Ag1 As2 Cu1 Sr2 (space group P-6m2) by GGA-PBEsol -> calculated band gap 0.0 eV
Fe1 O1 Pd1 Te1 (space group P4/nmm) by N12-SX -> calculated band gap 0.0 eV
zinc telluride (space group P6_422), uniaxial ε_[1-100] = -2.4%, ε_⊥ = 0 by EV93 -> calculated band gap 1.0 eV; vs measured: unstrained ZnTe (F-43m): band gap = 2.26 eV (bulk)
B8 aluminum arsenide, -2.4% equibiaxial strain in (0001) by optB88-vdW -> calculated band gap 0.0 eV; vs measured: unstrained AlAs (sphalerite, F-43m): band gap = 2.23 eV (298 K)
Ag1 Br4 Co1 Cu1 (space group I-4), under uniaxial strain of +3% in the [110] direction by PBE0 -> calculated band gap 3.8 eV
Mg2ZnS3 (space group P-3m1) by r²SCAN -> calculated band gap 2.1 eV
VWCN (space group P3m1), +0.8% uniaxial strain along [11-20] by HSE -> calculated band gap 0.0 eV
As4 Be2 Ge1 Si1 (space group I-4) by HISS -> calculated band gap 1.5 eV